Computed values

At the r2SCAN on r2SCAN+rVV10 geometries level, an isolated slab with 6 metal-atom layers built from bulk ferroelectric Pca21 Hf0.5Zr0.5O2 in the (111) orientation (polar axis c, Hf and Zr in alternate planes, 1×2 cell, with 2 × (OH⁻ added on the positive face and H⁺ added on the negative face), doped with 1 Si for Hf per 91 Å² cell, dopants in the outermost cation layer at the polarization's negative face) (remark: the same calculation in r2SCAN+rVV10 missed its lab check) shows a segregation energy from the film's middle (negative if favorable) of -1.702 eV per Si.